Q: What does RPBE//r²SCAN+rVV10 give for the etch step (*NH)2(*O)SiF + H(g) → (*NH)(*O)SiHF + *NH• (H• breaking the Si-N back bond, from the Si side; NH in place of two of the site's O neighbours) on α-cristobalite SiO2(101) with 4.9 single silanols per nm² (1.63 nm² cell) (remark: r2SCAN+rVV10 missed its lab check on barriers; semilocal DFT tends to lower or remove radicals' barriers)?
A: The reaction barrier with respect to the adsorbed reactant is 1.28 eV, the saddle-point energy relative to the separated reactants is 1.36 eV and the max_(i<j) (E_j − E_i) along the reaction path is 1.36 eV.